thermal ALD of Pt on Pt(111) using Pt(CH3)2(CO)2 and CH3CH2OH, doses: 10 Pa for 2 s then 100 Pa for 10 s, with 5 s purges by a mean-field microkinetic model on optB88-vdW//rev-vdW-DF2 (worse than guessing on published processes) (remark: this model missed its lab check; the model has no sink for the precursor's carbon, so any that stays limits growth; unlimited, CVD-like growth from an endless supply of gas, with solid C favoured) -> net Pt growth per cycle (200 °C) 81 atoms/nm², net Pt growth per cycle (300 °C) 5900 atoms/nm², net Pt growth per cycle (400 °C) 56000 atoms/nm²